Relaxed structures from a DFT study of the etch step *Ti + *OH + HF(g) → *Ti-F + H2O(g) (HF turning OH into H2O) on hydroxylated anatase TiO2(001), with 4.7 terminal OH per nm²

They can include metastable forms and reference structures, such as a clean host or a free molecule. Learned potentials proposed many of the starting structures, and made any amorphous part.

A slab (FH13O78Ti36), relaxed in r2SCAN+rVV10 with the first 63 atoms held:
128
Lattice="11.3252 0 0 0 11.3252 0 0 0 25" pbc="T T F"
H 8.209 0.358 6
H 1.219 0.565 6.51
H 5.074 3.08 6.616
O 7.602 0.597 6.709
H 11.316 2.146 6.725
O 0.296 0.587 6.818
O 3.492 0.589 6.821
H 3.692 1.567 6.768
H 7.426 2.144 6.76
O 11.254 3.138 6.788
O 4.137 3.077 6.883
O 7.269 3.125 6.881
O 0.017 5.879 7.621
O 3.733 5.895 7.627
O 7.56 5.909 7.598
O 11.28 9.149 7.622
O 3.805 9.166 7.598
O 7.571 9.197 7.658
Ti 11.31 4.165 8.206
Ti 3.755 10.856 8.22
Ti 7.536 10.867 8.233
Ti 3.772 4.221 8.28
Ti 7.527 4.213 8.252
Ti 11.322 10.812 8.269
Ti -0.001 7.499 8.414
Ti 3.772 7.538 8.405
Ti 7.549 7.511 8.417
O 5.666 11.151 8.643
O 1.909 3.917 8.657
O 9.411 4.004 8.693
O 9.453 11.131 8.65
O 5.644 4.198 8.778
O 5.663 7.532 8.775
O 9.434 7.519 8.785
O 1.884 7.566 8.78
O 1.871 10.9 8.752
O 3.765 3.738 10.233
O 7.541 3.722 10.218
O 11.323 3.737 10.187
O 7.551 11.246 10.197
O 11.315 11.25 10.237
O 3.781 11.277 10.204
O 3.774 7.502 10.328
O 7.546 7.479 10.333
O 11.324 7.494 10.337
Ti 1.874 3.714 10.639
Ti 9.431 3.734 10.633
Ti 5.655 11.305 10.639
Ti 9.438 11.298 10.65
Ti 5.659 3.75 10.664
Ti 1.887 7.501 10.727
Ti 5.658 7.518 10.728
Ti 9.437 7.509 10.728
Ti 1.89 11.271 10.658
O 1.876 1.839 11.058
O 5.665 1.846 11.059
O 9.434 1.844 11.06
O 1.883 5.615 11.093
O 5.657 5.631 11.125
O 9.435 5.617 11.103
O 1.894 9.389 11.119
O 5.66 9.404 11.093
O 9.427 9.398 11.096
O 5.65 11.294 12.627
O 9.428 11.287 12.625
O 1.883 3.72 12.67
O 5.657 3.723 12.692
O 9.43 3.719 12.683
O 1.876 7.513 12.665
O 5.657 7.516 12.695
O 9.437 7.506 12.69
O 1.89 11.293 12.657
Ti 1.879 9.415 13.039
Ti 5.658 9.414 13.029
Ti 9.43 9.408 13.029
Ti 5.661 1.845 13.104
Ti 9.422 1.849 13.087
Ti 1.881 1.864 13.1
Ti 1.879 5.616 13.091
Ti 5.665 5.596 13.124
Ti 9.438 5.591 13.128
O 3.767 9.392 13.43
O 7.544 9.389 13.422
O 11.319 9.39 13.43
O 0 1.8 13.525
O 7.545 1.812 13.511
O -0.001 5.585 13.54
O 3.772 5.608 13.527
O 3.764 1.813 13.554
O 7.542 5.611 13.573
O 9.427 1.597 15.032
O 1.892 6.089 14.972
O 1.882 9.426 14.993
O 5.656 9.461 14.974
O 9.428 9.456 14.978
O 5.674 1.628 15.059
O 1.868 1.761 15.108
O 5.625 5.815 15.102
O 9.457 5.854 15.073
Ti 3.77 9.427 15.343
Ti 7.542 9.39 15.345
Ti 11.315 9.416 15.349
Ti 0.003 1.433 15.495
Ti 3.774 1.447 15.525
Ti 7.559 1.382 15.506
Ti 7.552 6.044 15.548
Ti 0.015 6.103 15.508
Ti 3.763 6.108 15.474
O 3.807 7.788 16.12
O 7.533 7.767 16.124
O 11.291 7.801 16.147
O 7.53 11.049 16.134
O 0.007 11.092 16.108
O 3.754 11.095 16.111
O 0.315 5.033 16.89
O 3.374 4.962 16.863
O 7.654 2.434 16.998
O 3.894 2.464 17.025
O 11.07 2.541 16.955
H 3.741 3.457 17.024
H 7.636 4.009 17.026
H 0.108 4.057 16.98
O 7.583 5.004 16.951
H 2.433 4.992 17.124
H 10.2 2.486 17.377
H 6.997 2.202 17.707
H 4.927 2.107 18.034
F 5.689 1.873 18.607

A slab (FH13O78Ti36), relaxed in r2SCAN+rVV10 with the first 63 atoms held:
128
Lattice="11.3252 0 0 0 11.3252 0 0 0 25" pbc="T T F"
H 8.209 0.358 6
H 1.219 0.565 6.51
H 5.074 3.08 6.616
O 7.602 0.597 6.709
H 11.316 2.146 6.725
O 0.296 0.587 6.818
O 3.492 0.589 6.821
H 3.692 1.567 6.768
H 7.426 2.144 6.76
O 11.254 3.138 6.788
O 4.137 3.077 6.883
O 7.269 3.125 6.881
O 0.017 5.879 7.621
O 3.733 5.895 7.627
O 7.56 5.909 7.598
O 11.28 9.149 7.622
O 3.805 9.166 7.598
O 7.571 9.197 7.658
Ti 11.31 4.165 8.206
Ti 3.755 10.856 8.22
Ti 7.536 10.867 8.233
Ti 3.772 4.221 8.28
Ti 7.527 4.213 8.252
Ti 11.322 10.812 8.269
Ti -0.001 7.499 8.414
Ti 3.772 7.538 8.405
Ti 7.549 7.511 8.417
O 5.666 11.151 8.643
O 1.909 3.917 8.657
O 9.411 4.004 8.693
O 9.453 11.131 8.65
O 5.644 4.198 8.778
O 5.663 7.532 8.775
O 9.434 7.519 8.785
O 1.884 7.566 8.78
O 1.871 10.9 8.752
O 3.765 3.738 10.233
O 7.541 3.722 10.218
O 11.323 3.737 10.187
O 7.551 11.246 10.197
O 11.315 11.25 10.237
O 3.781 11.277 10.204
O 3.774 7.502 10.328
O 7.546 7.479 10.333
O 11.324 7.494 10.337
Ti 1.874 3.714 10.639
Ti 9.431 3.734 10.633
Ti 5.655 11.305 10.639
Ti 9.438 11.298 10.65
Ti 5.659 3.75 10.664
Ti 1.887 7.501 10.727
Ti 5.658 7.518 10.728
Ti 9.437 7.509 10.728
Ti 1.89 11.271 10.658
O 1.876 1.839 11.058
O 5.665 1.846 11.059
O 9.434 1.844 11.06
O 1.883 5.615 11.093
O 5.657 5.631 11.125
O 9.435 5.617 11.103
O 1.894 9.389 11.119
O 5.66 9.404 11.093
O 9.427 9.398 11.096
O 5.652 11.3 12.628
O 9.45 11.281 12.601
O 1.892 3.726 12.672
O 5.65 3.726 12.691
O 9.428 3.72 12.683
O 1.865 7.515 12.663
O 5.661 7.517 12.698
O 9.428 7.503 12.7
O 1.893 11.298 12.661
Ti 1.878 9.418 13.039
Ti 5.661 9.416 13.029
Ti 9.436 9.402 13.03
Ti 5.681 1.849 13.101
Ti 9.441 1.834 13.066
Ti 1.894 1.87 13.102
Ti 1.863 5.623 13.095
Ti 5.661 5.598 13.131
Ti 9.413 5.58 13.138
O 3.767 9.404 13.426
O 7.548 9.428 13.414
O 11.321 9.405 13.436
O 0.02 1.834 13.519
O 7.56 1.829 13.49
O 3.76 5.629 13.531
O 3.781 1.817 13.563
O 7.528 5.621 13.583
O 11.3 5.595 13.552
O 9.453 1.375 14.948
O 1.871 6.102 14.968
O 1.887 9.397 14.994
O 5.655 9.442 14.967
O 9.432 9.468 14.978
O 5.704 1.628 15.069
O 1.884 1.753 15.116
O 5.611 5.766 15.12
O 9.426 5.758 15.127
Ti 3.772 9.428 15.339
Ti 7.545 9.398 15.337
Ti 11.317 9.413 15.359
Ti 7.595 1.343 15.472
Ti 0.003 1.408 15.478
Ti 3.796 1.454 15.515
Ti 3.743 6.109 15.475
Ti 11.318 6.085 15.519
Ti 7.532 6.018 15.599
O 3.816 7.784 16.116
O 7.543 7.75 16.075
O 11.26 7.783 16.143
O 0.059 11.069 16.136
O 3.769 11.099 16.104
O 7.502 11.016 16.169
O 7.971 2.454 16.832
O 10.892 2.578 16.823
H 3.604 3.514 16.934
O 0.354 5.022 16.905
O 3.285 4.985 16.869
O 3.933 2.554 16.973
H 9.938 2.614 17.041
H 0.075 4.062 16.967
H 2.332 5.027 17.097
O 7.376 5.179 17.138
H 7.302 2.619 17.529
H 6.764 4.569 17.581
H 5.062 2.813 17.754
F 5.876 3.124 18.275

A slab (FH13O78Ti36), relaxed in r2SCAN+rVV10 with the first 63 atoms held:
128
Lattice="11.3252 0 0 0 11.3252 0 0 0 25" pbc="T T F"
H 8.209 0.358 6
H 1.219 0.565 6.51
H 5.074 3.08 6.616
O 7.602 0.597 6.709
H 11.316 2.146 6.725
O 0.296 0.587 6.818
O 3.492 0.589 6.821
H 3.692 1.567 6.768
H 7.426 2.144 6.76
O 11.254 3.138 6.788
O 4.137 3.077 6.883
O 7.269 3.125 6.881
O 0.017 5.879 7.621
O 3.733 5.895 7.627
O 7.56 5.909 7.598
O 11.28 9.149 7.622
O 3.805 9.166 7.598
O 7.571 9.197 7.658
Ti 11.31 4.165 8.206
Ti 3.755 10.856 8.22
Ti 7.536 10.867 8.233
Ti 3.772 4.221 8.28
Ti 7.527 4.213 8.252
Ti 11.322 10.812 8.269
Ti -0.001 7.499 8.414
Ti 3.772 7.538 8.405
Ti 7.549 7.511 8.417
O 5.666 11.151 8.643
O 1.909 3.917 8.657
O 9.411 4.004 8.693
O 9.453 11.131 8.65
O 5.644 4.198 8.778
O 5.663 7.532 8.775
O 9.434 7.519 8.785
O 1.884 7.566 8.78
O 1.871 10.9 8.752
O 3.765 3.738 10.233
O 7.541 3.722 10.218
O 11.323 3.737 10.187
O 7.551 11.246 10.197
O 11.315 11.25 10.237
O 3.781 11.277 10.204
O 3.774 7.502 10.328
O 7.546 7.479 10.333
O 11.324 7.494 10.337
Ti 1.874 3.714 10.639
Ti 9.431 3.734 10.633
Ti 5.655 11.305 10.639
Ti 9.438 11.298 10.65
Ti 5.659 3.75 10.664
Ti 1.887 7.501 10.727
Ti 5.658 7.518 10.728
Ti 9.437 7.509 10.728
Ti 1.89 11.271 10.658
O 1.876 1.839 11.058
O 5.665 1.846 11.059
O 9.434 1.844 11.06
O 1.883 5.615 11.093
O 5.657 5.631 11.125
O 9.435 5.617 11.103
O 1.894 9.389 11.119
O 5.66 9.404 11.093
O 9.427 9.398 11.096
O 5.661 11.3 12.629
O 9.438 11.278 12.602
O 1.891 3.728 12.672
O 5.656 3.729 12.692
O 9.421 3.722 12.683
O 1.866 7.515 12.663
O 5.654 7.519 12.697
O 9.429 7.502 12.697
O 1.894 11.297 12.66
Ti 1.88 9.419 13.041
Ti 5.659 9.418 13.032
Ti 9.433 9.401 13.032
Ti 5.679 1.846 13.112
Ti 9.442 1.827 13.073
Ti 1.898 1.867 13.104
Ti 1.862 5.62 13.091
Ti 5.645 5.597 13.122
Ti 9.42 5.576 13.123
O 3.769 9.418 13.43
O 7.547 9.429 13.427
O 11.319 9.413 13.436
O 0.019 1.838 13.51
O 7.563 1.844 13.52
O 3.759 5.628 13.53
O 11.296 5.594 13.548
O 3.782 1.831 13.561
O 7.525 5.636 13.573
O 9.466 1.351 14.943
O 1.867 6.095 14.966
O 1.886 9.375 14.992
O 5.657 9.431 14.974
O 9.43 9.419 14.983
O 5.698 1.602 15.059
O 1.88 1.723 15.102
O 5.612 5.782 15.122
O 9.417 5.759 15.121
Ti 3.771 9.43 15.348
Ti 7.544 9.394 15.351
Ti 11.318 9.392 15.361
Ti 0.006 1.38 15.469
Ti 3.801 1.449 15.528
Ti 7.595 1.356 15.494
Ti 7.532 6.027 15.543
Ti 3.736 6.113 15.481
Ti 11.319 6.073 15.518
O 7.517 7.721 16.099
O 3.81 7.782 16.127
O 0.056 11.041 16.136
O 3.762 11.083 16.122
O 11.265 7.762 16.153
O 7.534 11.004 16.171
O 10.924 2.537 16.836
O 7.935 2.439 16.85
O 3.906 2.552 16.949
H 7.798 3.429 16.936
H 3.581 3.508 16.906
O 0.335 4.999 16.898
O 3.279 4.997 16.872
H 0.074 4.034 16.962
O 7.449 4.937 17
H 9.983 2.514 17.101
H 2.33 5.037 17.114
H 6.676 4.75 17.573
H 5.048 3.087 17.93
F 5.643 3.635 18.451

A slab (FH11O77Ti36), relaxed in r2SCAN+rVV10 with the first 63 atoms held:
125
Lattice="11.3252 0 0 0 11.3252 0 0 0 25" pbc="T T F"
H 8.209 0.358 6
H 1.219 0.565 6.51
H 5.074 3.08 6.616
O 7.602 0.597 6.709
H 11.316 2.146 6.725
O 0.296 0.587 6.818
O 3.492 0.589 6.821
H 3.692 1.567 6.768
H 7.426 2.144 6.76
O 11.254 3.138 6.788
O 4.137 3.077 6.883
O 7.269 3.125 6.881
O 0.017 5.879 7.621
O 3.733 5.895 7.627
O 7.56 5.909 7.598
O 11.28 9.149 7.622
O 3.805 9.166 7.598
O 7.571 9.197 7.658
Ti 11.31 4.165 8.206
Ti 3.755 10.856 8.22
Ti 7.536 10.867 8.233
Ti 3.772 4.221 8.28
Ti 7.527 4.213 8.252
Ti 11.322 10.812 8.269
Ti -0.001 7.499 8.414
Ti 3.772 7.538 8.405
Ti 7.549 7.511 8.417
O 5.666 11.151 8.643
O 1.909 3.917 8.657
O 9.411 4.004 8.693
O 9.453 11.131 8.65
O 5.644 4.198 8.778
O 5.663 7.532 8.775
O 9.434 7.519 8.785
O 1.884 7.566 8.78
O 1.871 10.9 8.752
O 3.765 3.738 10.233
O 7.541 3.722 10.218
O 11.323 3.737 10.187
O 7.551 11.246 10.197
O 11.315 11.25 10.237
O 3.781 11.277 10.204
O 3.774 7.502 10.328
O 7.546 7.479 10.333
O 11.324 7.494 10.337
Ti 1.874 3.714 10.639
Ti 9.431 3.734 10.633
Ti 5.655 11.305 10.639
Ti 9.438 11.298 10.65
Ti 5.659 3.75 10.664
Ti 1.887 7.501 10.727
Ti 5.658 7.518 10.728
Ti 9.437 7.509 10.728
Ti 1.89 11.271 10.658
O 1.876 1.839 11.058
O 5.665 1.846 11.059
O 9.434 1.844 11.06
O 1.883 5.615 11.093
O 5.657 5.631 11.125
O 9.435 5.617 11.103
O 1.894 9.389 11.119
O 5.66 9.404 11.093
O 9.427 9.398 11.096
O 5.654 11.292 12.617
O 9.44 11.294 12.637
O 1.88 3.717 12.672
O 5.654 3.724 12.695
O 9.437 3.723 12.681
O 1.883 7.503 12.688
O 5.664 7.522 12.691
O 9.43 7.512 12.68
O 1.876 11.29 12.651
Ti 1.879 9.406 13.037
Ti 5.661 9.414 13.026
Ti 9.43 9.415 13.027
Ti 1.88 1.848 13.106
Ti 5.652 1.84 13.094
Ti 9.432 1.865 13.097
Ti 1.874 5.595 13.108
Ti 5.674 5.599 13.12
Ti 9.434 5.605 13.121
O 3.769 9.417 13.424
O 7.546 9.404 13.422
O 11.319 9.378 13.426
O 3.763 1.825 13.539
O 7.552 1.809 13.514
O 11.314 1.81 13.549
O 0.003 5.604 13.546
O 3.774 5.643 13.535
O 7.543 5.609 13.555
O 5.668 1.543 15.019
O 9.439 5.925 15.037
O 1.88 9.446 14.988
O 9.433 9.426 14.978
O 5.656 9.454 14.977
O 1.876 1.675 15.076
O 9.418 1.704 15.092
O 5.644 5.841 15.079
O 1.903 5.854 15.056
Ti 3.772 9.433 15.334
Ti 7.545 9.4 15.344
Ti 11.317 9.394 15.342
Ti 0.002 1.422 15.527
Ti 3.776 1.423 15.525
Ti 7.551 1.398 15.489
Ti 3.772 6.086 15.478
Ti 7.556 6.071 15.541
Ti 11.322 6.066 15.529
O 0.015 7.786 16.134
O 3.774 7.759 16.078
O 7.525 7.787 16.139
O 3.755 11.059 16.142
O 7.567 11.06 16.126
O 11.296 11.086 16.111
F 3.744 5.027 16.935
O 11.317 5.021 16.925
O 3.921 2.443 16.97
O 7.324 2.482 16.967
H 7.589 4.049 17.029
O 7.61 5.042 16.953
O 0.002 2.454 17.056
H 3.807 3.406 17.092
H 0 4.035 17.062
H 6.444 2.421 17.37
H 11.051 2.081 17.899

A slab (FH11O77Ti36), relaxed in r2SCAN+rVV10 with the first 63 atoms held:
125
Lattice="11.3252 0 0 0 11.3252 0 0 0 25" pbc="T T F"
H 8.209 0.358 6
H 1.219 0.565 6.51
H 5.074 3.08 6.616
O 7.602 0.597 6.709
H 11.316 2.146 6.725
O 0.296 0.587 6.818
O 3.492 0.589 6.821
H 3.692 1.567 6.768
H 7.426 2.144 6.76
O 11.254 3.138 6.788
O 4.137 3.077 6.883
O 7.269 3.125 6.881
O 0.017 5.879 7.621
O 3.733 5.895 7.627
O 7.56 5.909 7.598
O 11.28 9.149 7.622
O 3.805 9.166 7.598
O 7.571 9.197 7.658
Ti 11.31 4.165 8.206
Ti 3.755 10.856 8.22
Ti 7.536 10.867 8.233
Ti 3.772 4.221 8.28
Ti 7.527 4.213 8.252
Ti 11.322 10.812 8.269
Ti -0.001 7.499 8.414
Ti 3.772 7.538 8.405
Ti 7.549 7.511 8.417
O 5.666 11.151 8.643
O 1.909 3.917 8.657
O 9.411 4.004 8.693
O 9.453 11.131 8.65
O 5.644 4.198 8.778
O 5.663 7.532 8.775
O 9.434 7.519 8.785
O 1.884 7.566 8.78
O 1.871 10.9 8.752
O 3.765 3.738 10.233
O 7.541 3.722 10.218
O 11.323 3.737 10.187
O 7.551 11.246 10.197
O 11.315 11.25 10.237
O 3.781 11.277 10.204
O 3.774 7.502 10.328
O 7.546 7.479 10.333
O 11.324 7.494 10.337
Ti 1.874 3.714 10.639
Ti 9.431 3.734 10.633
Ti 5.655 11.305 10.639
Ti 9.438 11.298 10.65
Ti 5.659 3.75 10.664
Ti 1.887 7.501 10.727
Ti 5.658 7.518 10.728
Ti 9.437 7.509 10.728
Ti 1.89 11.271 10.658
O 1.876 1.839 11.058
O 5.665 1.846 11.059
O 9.434 1.844 11.06
O 1.883 5.615 11.093
O 5.657 5.631 11.125
O 9.435 5.617 11.103
O 1.894 9.389 11.119
O 5.66 9.404 11.093
O 9.427 9.398 11.096
O 1.869 11.283 12.649
O 5.696 11.287 12.62
O 9.415 11.293 12.637
O 1.875 3.719 12.665
O 5.674 3.729 12.698
O 9.429 3.725 12.667
O 1.867 7.508 12.688
O 5.696 7.53 12.684
O 9.414 7.511 12.691
Ti 1.891 9.407 13.042
Ti 5.661 9.42 13.031
Ti 9.427 9.415 13.031
Ti 1.983 1.845 13.097
Ti 5.631 1.841 13.092
Ti 9.372 1.863 13.075
Ti 1.978 5.597 13.093
Ti 5.636 5.624 13.119
Ti 9.366 5.601 13.096
O 3.782 1.738 13.423
O 3.777 5.728 13.441
O 3.774 9.407 13.415
O 7.555 9.401 13.431
O 11.315 9.407 13.435
O 11.3 1.746 13.498
O 7.551 1.772 13.511
O 7.545 5.665 13.544
O 11.313 5.704 13.491
O 1.869 9.413 15.003
O 5.673 9.42 14.984
O 9.44 9.421 14.996
O 5.676 1.673 15.05
O 1.9 1.841 15.078
O 9.398 1.878 15.103
O 1.902 5.606 15.084
O 9.427 5.626 15.088
O 5.654 5.775 15.083
Ti 11.302 1.663 15.333
H 4.966 3.735 15.325
Ti 11.293 5.818 15.327
Ti -0.001 9.404 15.317
Ti 3.776 9.387 15.323
Ti 7.546 9.386 15.337
O 4.005 3.743 15.405
Ti 7.538 1.432 15.512
Ti 3.746 5.811 15.638
Ti 7.526 6.017 15.56
Ti 3.77 1.614 15.658
O 11.318 7.568 15.849
O 0.129 3.73 15.95
O 3.764 7.644 15.894
O 3.76 11.13 15.94
O 11.307 11.248 15.867
H 1.085 3.738 16.11
O 7.58 7.742 16.101
O 7.571 11.081 16.08
O 7.53 5.03 17.011
O 7.39 2.442 17.057
H 7.539 4.041 17.116
O 3.818 2.064 17.418
F 3.571 5.415 17.374
H 6.651 2.219 17.639
H 3.809 3.019 17.577
